Computed values

1. AlMe3 adsorbed on amorphous SiO2 with 4.1 Si-CH3 per nm², coverage 0.69 × 10¹⁴ cm⁻², molecular state: rev-vdW-DF2//r²SCAN+rVV10 (remark: not checked against measurements; one small patch, and a learned potential made the glass; counts from the monomer, though the vapour can be largely dimers; at best metastable, as a reacted form is lower in r2SCAN+rVV10) ΔE_ads (negative means binding) -0.70 eV